First-principles data

A neutral sulfur vacancy (site 1 of 4) in trigonal ZnCd5S4Te2 (space group P3m1, trigonal) (relative to the pure elements, supercell of 36 atoms) was studied in r²SCAN, where its ΔEf equals 3.3 eV.
Within AM05, neutral antisite calcium on the antimony sublattice in monoclinic MnCa2SbO6 (space group C2/m, monoclinic) (relative to the pure elements, supercell of 40 atoms) (remark: not the ground state; doubtful: it includes the strain energy of another functional's geometry) is found to have a ΔEf of -3.5 eV.
Within GGA-PBEsol, neutral lithium at an interstitial site in rhombohedral GaB4P5 (space group R3m, rhombohedral) (relative to the pure elements, supercell of 30 atoms) (remark: doubtful: it relaxed to a cell whose proportions differ from the given one's by over 8%) is found to have a ΔEf of 1.0 eV.
Within GGA-PBEsol, a neutral niobium vacancy in orthorhombic NbHf3CN2 (space group Imm2, orthorhombic) (relative to the pure elements, supercell of 35 atoms) is found to have a ΔEf of 4.0 eV.
A neutral Ni vacancy in Hf2ZrNi4Sb4 (space group I-42m) (33-atom cell, from the pure elements) was studied in MACE-MPA-0 (machine-learned potential), where its ΔEf equals 1.4 eV.
A neutral Pb vacancy in PbHfO3 (space group Ima2) (30-atom cell, from the pure elements) was studied in mBEEF (remark: doubtful: it includes the strain energy of another functional's geometry), where its ΔEf equals 3.6 eV.
Within HSE, a neutral titanium vacancy (site 3 of 4) in monoclinic Ti7CN6 (space group C2/m, monoclinic) (relative to the pure elements, supercell of 42 atoms) (remark: doubtful: it includes the strain energy of another functional's geometry) is found to have a ΔEf of 2.9 eV.
A neutral Sb-on-As antisite in In4AsSb3 (space group P-1) (32-atom cell, from the pure elements) was studied in DFT-LDA (remark: doubtful: it includes the strain energy of another functional's geometry), where its ΔEf equals 0.1 eV.
Within DFT-LDA, neutral antisite indium on the scandium sublattice (site 3 of 3) in orthorhombic Ga2InSc3N6 (space group Amm2, orthorhombic) (relative to the pure elements, supercell of 24 atoms) (remark: doubtful: it includes the strain energy of another functional's geometry) is found to have a ΔEf of 4.4 eV.
Neutral antisite aluminum on the gallium sublattice (site 2 of 7) in rhombohedral AlGa7AsSb7 (space group R3m, rhombohedral) (relative to the pure elements, supercell of 48 atoms) was studied in SevenNet-l3i5 (machine-learned potential), where its ΔEf equals -0.1 eV.
A neutral H interstitial in Al3PO7 (space group R3m) (33-atom cell, from the pure elements) was studied in OFR2, where its ΔEf equals 4.3 eV.
Within r²SCAN+rVV10, a neutral silicon vacancy (7-fold site) in monoclinic Co3ZrSi2 (space group C2/m, monoclinic) (relative to the pure elements, supercell of 36 atoms) (remark: doubtful: it includes the strain energy of another functional's geometry) is found to have a ΔEf of 3.1 eV.
Neutral xenon at an interstitial site in monoclinic FeCaSbO5 (space group C2/c, monoclinic) (relative to the pure elements, supercell of 32 atoms) was studied in HSE (remark: doubtful: it includes the strain energy of another functional's geometry), where its ΔEf equals 5.8 eV.
Within GGA-PBEsol, a neutral native antimony interstitial in rhombohedral Ga5InSb6 (space group R3, rhombohedral) (relative to the pure elements, supercell of 24 atoms) is found to have a ΔEf of 2.4 eV.
A neutral phosphorus vacancy (site 7 of 7) in monoclinic Al7GaP7As (space group Cm, monoclinic) (relative to the pure elements, supercell of 32 atoms) was studied in vdW-DF3-opt1 (remark: doubtful: it includes the strain energy of another functional's geometry), where its ΔEf equals 3.6 eV.
A neutral calcium vacancy in CTAS (Ca3Al3Si2TaO14) (relative to the pure elements, supercell of 46 atoms) was studied in r²SCAN, where its ΔEf equals 11.3 eV.
A neutral Pt vacancy (site 2 of 4) in Ca2MgPt7P3 (space group I-4m2) (26-atom cell, from the pure elements) was studied in GGA-PBEsol, where its ΔEf equals 1.7 eV.
Within PET-MAD-S 1.6 (machine-learned potential), a neutral Ti vacancy (site 1 of 4) in Ti8CN3 (space group P-4m2) (24-atom cell, from the pure elements) is found to have a ΔEf of 3.8 eV.
A neutral silicon vacancy in tetragonal TiHf2Si2 (space group P4/mbm, tetragonal) (relative to the pure elements, supercell of 30 atoms) was studied in PET-OMat-S (machine-learned potential), where its ΔEf equals 3.4 eV.
A neutral platinum vacancy in cubic GaPtMo6 (space group Pm-3, cubic) (relative to the pure elements, supercell of 32 atoms) was studied in WC (remark: doubtful: it includes the strain energy of another functional's geometry), where its ΔEf equals 4.3 eV.
A neutral Cu interstitial in YScIn2N4 (space group C2/m) (32-atom cell, from the pure elements) was studied in optB88-vdW (remark: doubtful: it includes the strain energy of another functional's geometry), where its ΔEf equals 4.7 eV.
Within r²SCAN+D3(BJ), a neutral barium vacancy (next to 8 Ba, 5 Ga and 2 Ge) in orthorhombic Ga3Ba4Ge (space group Pmm2, orthorhombic) (relative to the pure elements, supercell of 32 atoms) is found to have a ΔEf of 2.1 eV.
Neutral antisite zinc on the cobalt sublattice in rhombohedral Ga2ZnCoSc4 (space group R-3m, rhombohedral) (relative to the pure elements, supercell of 32 atoms) was studied in r²SCAN+rVV10, where its ΔEf equals -0.1 eV.
A neutral W-on-Se antisite (site 2 of 3) in WSn3S5Se3 (space group Cm) (24-atom cell, from the pure elements) was studied in HSE (remark: doubtful: it includes the strain energy of another functional's geometry), where its ΔEf equals 4.0 eV.
A neutral molybdenum vacancy in orthorhombic VMoSe4 (space group Pmma, orthorhombic) (relative to the pure elements, supercell of 24 atoms) was studied in r²SCAN+rVV10 (remark: doubtful: it includes the strain energy of another functional's geometry), where its ΔEf equals 4.0 eV.
Within GGA-PBEsol, a neutral aluminum vacancy (next to 1 N) in monoclinic Al3Ga4N3P4 (space group Cm, monoclinic) (relative to the pure elements, supercell of 42 atoms) is found to have a ΔEf of 3.2 eV.
Neutral antisite arsenic on the gallium sublattice (site 1 of 4) in monoclinic AlGa2N2As (space group Pm, monoclinic) (relative to the pure elements, supercell of 24 atoms) was studied in HSE (remark: doubtful: it includes the strain energy of another functional's geometry), where its ΔEf equals 2.8 eV.
Within GGA-PBEsol, a neutral sulfur vacancy (next to 3 Cd and 1 Zn) in trigonal Zn3CdS2Te2 (space group P3m1, trigonal) (relative to the pure elements, supercell of 32 atoms) is found to have a ΔEf of 3.1 eV.
A neutral indium vacancy (site 1 of 5) in trigonal GaIn5TeSe5 (space group P3m1, trigonal) (relative to the pure elements, supercell of 36 atoms) was studied in MACE-MPA-0+D3(BJ) (machine-learned potential), where its ΔEf equals 1.5 eV.
Within r²SCAN+SOC, neutral antisite palladium on the tin sublattice in orthorhombic Sn2CuNiPd4 (space group Pmmm, orthorhombic) (relative to the pure elements, supercell of 32 atoms) (remark: doubtful: it includes the strain energy of another functional's geometry) is found to have a ΔEf of 0.8 eV.
Within vdW-DF2, a neutral native yttrium interstitial in cubic Cu6YO8Cl (space group Fm-3m, cubic) (relative to the pure elements, supercell of 32 atoms) (remark: doubtful: it includes the strain energy of another functional's geometry) is found to have a ΔEf of -3.8 eV.
Within GGA-PBEsol, a neutral lanthanum vacancy (next to 4 Ru and 10 Sn) in monoclinic Sn7Ru2La3 (space group P2/m, monoclinic) (relative to the pure elements, supercell of 24 atoms) is found to have a ΔEf of 3.8 eV.